Calculated properties

Within r2SCAN+rVV10 with HSE06 band edges, trigonal Er2O2Se (01-11) with a cubic ScSb (100) overlayer (remark: this method failed a lab check: a barrier's change between two metals on one substrate; 4f levels left out) is found to have a Schottky barrier Φ_n of 1.47 eV and a Schottky barrier Φ_p of 1.50 eV.
Within r2SCAN+rVV10 with HSE06 band edges, trigonal Se (10-10) with a tetragonal TaO2 (100) overlayer (remark: this method failed a lab check: a barrier's change between two metals on one substrate) is found to have a Schottky barrier Φ_n of 1.21 eV and a Schottky barrier Φ_p of 0.37 eV.
orthorhombic MgB4 (101) grown on rhombohedral RbTbSe2 (10-14) was studied in r2SCAN+rVV10 with HSE06 band edges (remark: 4f levels left out), where its valence band lineup (MgB4 measured from RbTbSe2) equals 1.71 eV and its conduction band lineup (MgB4 measured from RbTbSe2) equals -0.15 eV.
Within r2SCAN+rVV10 with HSE06 band edges, Fd-3m Ge(110) on P-4m2 InGaP2(100) [zincblende (110)], fit 3 (remark: this method missed its lab check) is found to have a valence band lineup (Ge measured from InGaP2) of 0.96 eV and a conduction band lineup (Ge measured from InGaP2) of -0.15 eV.